compound & space group & theory & result & experiment \\
\hline
RhBi₃ & Pnma, No. 62 & r2SCAN+rVV10 & density 11.21 g/cm^3; formation energy with respect to competing phases 41 meV per atom; cohesive energy of the solid 3.47 eV atom⁻¹; Fermi-level density of states 0.53 per eV per atom & density 11.34 g/cm³ (powder, 293 K, annealed at 250 C, immersion in CCl4) \\
Ti₁₁Si₅ & Amm2, No. 38 & r2SCAN meta-GGA & density 4.41 g/cm^3; formation energy with respect to competing phases 72 meV per atom; cohesive energy of the solid 5.28 eV atom⁻¹; Fermi-level density of states 0.69 per eV per atom & - \\
Ti₁₀GaSb₆ & P3̄1m, No. 162 & r2SCAN meta-GGA & density 6.80 g/cm^3; formation energy with respect to competing phases 5 meV per atom; cohesive energy of the solid 4.39 eV atom⁻¹; Fermi-level density of states 0.65 per eV per atom & - \\
Ta₄Ge₂C₃ & P3̄m1, No. 164 & r2SCAN meta-GGA & density 12.64 g/cm^3; cohesive energy of the solid 7.42 eV atom⁻¹; Fermi-level density of states 0.33 per eV per atom & - \\
NiAu₂Sn₆ & P3̄m1, No. 164 & r2SCAN meta-GGA & density 9.14 g/cm^3; formation energy with respect to competing phases 62 meV per atom; cohesive energy of the solid 3.51 eV atom⁻¹; Fermi-level density of states 0.42 per eV per atom & - \\
MnHfO₃ & R3c, No. 161 & r2SCAN+U & density 7.76 g/cm^3; formation energy with respect to competing phases 15 meV per atom & - \\
FeB-type LaSi & - & r2SCAN meta-GGA & density 5.36 g/cm^3; formation energy with respect to competing phases -28 meV per atom; cohesive energy of the solid 5.10 eV atom⁻¹; Fermi-level density of states 0.68 per eV per atom & density 5.386 g/cm³ (orthorhombic, X-ray density) \\
Ba₂GeN₂ & P4₂/mbc, No. 135 & r2SCAN meta-GGA & density 5.62 g/cm^3; formation energy with respect to competing phases 33 meV per atom; cohesive energy of the solid 4.21 eV atom⁻¹ & - \\
CsCuCl₂ & I4/mcm, No. 140 & r2SCAN meta-GGA & density 3.35 g/cm^3; formation energy with respect to competing phases 19 meV per atom; cohesive energy of the solid 3.24 eV atom⁻¹ & - \\
Cs₂LiAlAsP & C2/m, No. 12 & r2SCAN+rVV10 & density 4.08 g/cm^3; formation energy with respect to competing phases 1 meV per atom; cohesive energy of the solid 3.05 eV atom⁻¹ & - \\
LiCuSiS₃ & Cc, No. 9 & r2SCAN+rVV10 & density 2.97 g/cm^3; formation energy with respect to competing phases 9 meV per atom; cohesive energy of the solid 4.17 eV atom⁻¹ & - \\
LiLa₂CuO₂Se₂ & P4/nmm, No. 129 & r2SCAN meta-GGA & density 6.02 g/cm^3; formation energy with respect to competing phases 2 meV per atom; cohesive energy of the solid 5.47 eV atom⁻¹ & - \\